Calculated properties

[HISS] K2LiScCl6 (100) (space group I4/m, #87), d_slab = 3.4 Å: electron affinity χ = 3.48 eV
[evGW@r2SCAN] B-V2O5 (space group C2/c), Hf substituting for V, 25% Hf (remark: doubtful): theoretical widest DOS gap near the Fermi level EF = 2.204 eV [lab value: V2O5 (phase not stated): optical gap = 2.2 eV (undoped)]